First-principles data

Compound  Symmetry  Case  Functional  Remark  Nitrogen-14 hyperfine interaction tensor eigenvalue closest to zero [MHz]  Intermediate-magnitude principal value of the ¹⁴N hyperfine tensor [MHz]  Principal ¹⁴N hyperfine coupling constant of largest magnitude [MHz]  Core spin-polarisation contribution to the ¹⁴N Fermi contact term [MHz]
BN  F-43m  Mg incorporated on the B sublattice, charge 0, spin 1/2, about C3v symmetry, nucleus: N with 4 B at 1.56 Å, 4.85 Å from the atom with the most spin, mean of 3 alike  hybrid DFT (HSE06)  -  0.09  0.11  2.44  -0.73
wurtzite AlN  P63mc  Ru on Al's site, charge -1, spin 1, about C3v symmetry, nucleus: N with 3 Al at 1.86 Å and 1 Ru at 2.13 Å, 2.13 Å from the atom with the most spin  hybrid DFT (HSE06)  the ground state is unsure  -0.96  -0.96  -3.06  0.23